Computed values

Compound  Symmetry  System  Theory  EA [eV]
CuAgF6(11-20)  R-3  5.2 Å film  HISS  8.74